[r²SCAN+rVV10, from the Fermi surface] Ba4Pt (space group Cmmm): directionally averaged Drude plasma energy = 2.06 eV
[DD-r²SCANH with spin-orbit coupling] BiAl2Te4 (space group P4/nnc): DD-r²SCANH Eg(min. direct) − Eg(fundamental) = 0.17 eV
[DFT (r2SCAN)] Rh3GaPb2 (space group P6/mmm): compression modulus = 131 GPa
[DFT-PBEsol] beryllium molybdate (space group F-43m): calculated minimum vertical gap between the valence and conduction bands = 4.25 eV
[DFT (r2SCAN)] Ti2BS (space group P63/mmc): shear elastic modulus = 124 GPa, modulus of elasticity = 296 GPa
[DFT (r2SCAN)] Nd4Ti3O12 (space group R-3): shear elastic modulus = 88 GPa, modulus of elasticity = 227 GPa
[DFT (r2SCAN)] ScAl3Se6 (space group P-31c): shear elastic modulus = 11 GPa, modulus of elasticity = 27 GPa
[r²SCAN+rVV10] CaNiCo2O6 (space group R-3), (0001) surface, no spin: ionization potential = 1.78 eV